Simulation summary

AgLiSiS3 [C2221, no. 20], P-for-S substitution by the study of a defect (r2SCAN, against HSE06's band edges, with one trapped carrier's self-interaction removed) → ΔHf of the defect at EF = E_VBM + Eg/2 in its most favorable growth limit 1.33 eV
Lu2Si2O7 [P21/c, no. 14], F-for-O substitution by the study of a defect (r2SCAN, against HSE06's band edges) → ΔHf of the defect at EF = E_VBM + Eg/2 in its most favorable growth limit 0.30 eV
CdAl4As2Se4 [C222], Be on Al's site by the study of a defect (r2SCAN+rVV10, against HSE06's band edges) → ΔHf of the defect at EF = E_VBM + Eg/2 in its most favorable growth limit 0.67 eV
Lu2O2Se [P63/mmc, no. 194], N-for-O substitution by the study of a defect (r2SCAN+rVV10, against HSE06's band edges, with one trapped carrier's self-interaction removed) → ΔHf of the defect at EF = E_VBM + Eg/2 in its most favorable growth limit 0.23 eV